Calculated properties

periodic (110) heterostructure of alternating B1-phase MgO and ZnO layers, 1:1 cation-plane layering, stress-free cell, P4/mmm symmetry, pc axes with a ≤ b, single domain at 0 K under fixed strain by r2SCAN+rVV10 with its own Born charges and ε∞ (remark: not checked against measurements; r2SCAN+rVV10 misses the rise in permittivity seen in real (Be,Mg)O films) → static dielectric constant along a 14.4, static dielectric tensor component εbb 14.4, c-axis static dielectric constant 14.0